DFT results

GaIrRuZr (F-43m); r2SCAN; elastic modulus c11: 359 GPa; elastic modulus c12: 154 GPa; elastic modulus c44: 109 GPa